DFT results

We ran HSE06@PBE on ordered Ge0.5Sn0.5O [P21/m, #11] and found that its calculated direct gap Eg,dir is 2.876 eV.
We ran DFT (PBEsol) on C5GeSi5Sn [Cm, #8] and found that its density of states within about 0.4 eV of the Fermi energy is 0.153 states/eV per atom.